Interstitial Au in monoclinic HfO2 [P21/c] (charge +2, spin 1/2, about Ci symmetry, nucleus: Hf with 7 O at 2.02 to 2.32 Å, 3.32 Å from the atom with the most spin, mean of 2 alike) was studied in PBEsol on HSE06 geometries (remark: hardly checked against measurements for such a metal; this charge is never the stable one; the isotropic part lacks core polarization), where its ¹⁷⁷Hf isotropic hyperfine parameter a_iso equals -3.15 MHz and its dipolar ¹⁷⁷Hf hyperfine coupling constant T (A∥ = a_iso + 2T) equals -0.09 MHz.